Computed values

RuO4 (C2/c), +0.8% uniaxial strain along [001] / rev-vdW-DF2 (remark: doubtful) / hole mass (harmonic mean over directions) 4.516 m_e
CaO6SrTi2 (P4mm, tetragonal) / WC (remark: doubtful) / hole mass (harmonic mean over directions) 1.299 m_e
CdSe2Zn (P-4m2, tetragonal) / AM05 / hole mass (harmonic mean over directions) 0.180 m_e
CoLiOSe (R3m, rhombohedral), at 3 GPa / DFT (r2SCAN) (remark: doubtful) / hole mass (harmonic mean over directions) 3.314 m_e